Simulation summary

When monoclinic Ba2BiTaO6 (ε_[001] = -2%, uniaxial) is calculated with BEEF-vdW, the cell volume per atom is 16.2 Å^3/atom. When CaScSb (P4/nmm, tetragonal) is calculated with PET-OMAD-S (machine-learned potential), the cell volume per atom is 26.3 Å^3/atom.